C₁₀H₁₀CoN₄O₄ (P2₁/c) by r2SCAN+rVV10 -> magnetic moment 0.10 μB per atom
TlHIF₇ (P-1) by r2SCAN meta-GGA -> nearest neighbours (H–F) 1.04 Å, nearest neighbours (I–F) 1.86 Å, nearest neighbours (Tl–F) 2.72 Å